crystal, space group, theory, result
Al3GaCu4Y2, P-4m2, r²SCAN, volume-normalised absorption cross-section of a small spherical particle in water over 400–700 nm 25 μm²/μm³; volume-normalised absorption cross-section of a small spherical particle in water over 700–1350 nm 4.3 μm²/μm³
Ag2CuCoO4, P2/m, r2SCAN+U shifted to the HSE06 gap, long-wavelength refractive index 2.90; high-frequency relative permittivity 8.42; refractive index at 589 nm 3.48; static electronic birefringence 0.259; birefringence at a wavelength of 589 nm 0.541; photon energy hν at the 1 per micron onset of direct absorption 2.32 eV
Ru5Ta3, Cmmm, r²SCAN, lightness in the CIE L*a*b* color space 79; a* -1; color parameter b* -3; CIELAB chroma 3
AlNiTa, Imma, r²SCAN, DOS at E_F with SOC 0.63 per eV per atom; atomisation energy per atom including spin-orbit effects 5.71 eV per atom
CuDy3SiSe7, P63, r²SCAN, "in-plane (ab) hole effective mass 0.74 m0; m*_h,∥c 3.7 m0"
Ga2ZnBa6, Immm, r²SCAN, interstitial electron count per f.u. 0.18
Ga2In3NiY3, P-62m, r²SCAN, Im ε_inter at ħω = 3 eV 22; Im ε_inter at ħω = 5 eV 8.1
Li7Ba2, R-3m, r²SCAN, width of the energy range where the principal components of Re ε differ in sign 0.00 eV; avg. Im ε_inter for λ from 800 to 2500 nm 31
Bi2PtPd, P-3m1, r²SCAN, volume-normalised absorption cross-section of a small spherical particle in water over 400–700 nm 18 μm²/μm³; volume-normalised absorption cross-section of a small spherical particle in water over 700–1350 nm 3.3 μm²/μm³
Mg2TaMoO6, P21/m, r2SCAN+U, electron effective mass 1.40 m0
Zr2PdGe2, P4/mbm, r²SCAN, Fermi-level density of states 0.54 per eV per atom
rhombohedral Zn17Dy2, -, r²SCAN, reflectance at a wavelength of 450 nm 66 %; reflectance at a wavelength of 550 nm 58 %; reflectance at a wavelength of 633 nm 59 %; reflectance at a wavelength of 650 nm 60 %